Computed values

Compound  Space group  Method  Reflectance (450 nm) [%]  Reflectance (550 nm) [%]  Reflectance (633 nm) [%]  Reflectance (650 nm) [%]
Sc2ZnGa9  P4/mmm  r2SCAN  78  78  78  79
ScNb5C6  C2/m  r2SCAN  35  33  39  41
Zr5AuZn4  P4/mmm  r2SCAN  50  55  56  56
VMn2Ga5  I4/mmm  r2SCAN  52  57  57  56
RhAgZn2  P4/mmm  r2SCAN  50  61  59  59
WMo2NiB3  Cmcm  r2SCAN  52  57  58  58
Ag3In  I4/mmm  r2SCAN  70  78  82  83
Y2FeIn  P4/mmm  r2SCAN  49  48  45  44
Pd3Cu2Au4  C2/m  r2SCAN  51  58  62  63
Mg6Ag10In  P-31m  r2SCAN  79  72  74  75
VNi2Pt  I4/mmm  r2SCAN  72  67  68  68
ZrCoIn  P-62m  r2SCAN  53  56  55  55
Ta2NbAl  P4/mmm  r2SCAN  60  59  57  57
Mg4Ni  I4/m  r2SCAN  76  74  68  67
CaMg2Pd2As2  R-3m  r2SCAN  36  35  43  43
EuInN  P4/nmm  r2SCAN  33  48  58  60
Y4Rh3Au  P4/mmm  r2SCAN  34  44  57  60
NbMoPd4  Pmmm  r2SCAN  57  56  58  58
SrNiCuSi  P-6m2  r2SCAN  49  46  54  55
ThNiSiH  P3m1  r2SCAN  46  44  40  40
ScTiPd4Al2  P4/mmm  r2SCAN  38  45  51  51
CeAgAsO  P4/nmm  r2SCAN  14  38  57  58
Hf3Cu4Si4  Immm  r2SCAN  52  50  47  47
La2Pt3Zn4In  P-4m2  r2SCAN  43  52  60  61